1. rhombohedral Ir₂RuY₄ [No. 166], neutral yttrium-on-iridium antisite (Y_Ir), 28-atom cell, from the pure elements: r2SCAN energy of formation 4.18 eV
2. Hf3Zr3AlBi2 [P-62m], neutral Zr-on-Bi antisite, 27-atom cell: BEEF-vdW density of states N(E) averaged over approximately EF ± 0.4 eV 0.700 states/eV per atom
3. orthorhombic Bi₂MgBa₂(100) surface [No. 36], 5.0 Å film: MS-PBEl ionization energy 2.61 eV
4. cubic RhVSb(110) surface [No. 216], 4.2 Å film: LDA E_vac − E_CBM 4.40 eV